Computed values

m-ZrO2, (H_i–H_i) defect complex, charge +1, spin 1/2, about C1 symmetry, nucleus: Zr with 7 O at 2.07 to 2.27 Å, 3.25 Å from the atom with the most spin / DD-PBE0 on HSE06 geometries (remark: hardly checked against measurements for such a metal; this charge is never the stable one; the orbital term is left out, and may be large; the isotropic part lacks core polarization) / axial hyperfine parameter b of ⁹¹Zr (defined by A∥ = a + 2b) -5.76 MHz
ordered Hf0.5Zr0.5O2 (Pc), (F_O–H_i) defect complex, polar orthorhombic phase, Hf and Zr in alternate (001) planes, charge +1, spin 1/2, on the O site with 1 Hf and 2 Zr at a mean 2.11 Å, about C1 symmetry, nucleus: Zr with 6 O at 2.10 to 2.40 Å and 1 F at 2.20 Å, with the most spin / PBEsol on HSE06 geometries (remark: hardly checked against measurements for such a metal; this charge is never the stable one; the orbital term is left out, and may be large; the isotropic part lacks core polarization) / axial hyperfine parameter b of ⁹¹Zr (defined by A∥ = a + 2b) -11.4 MHz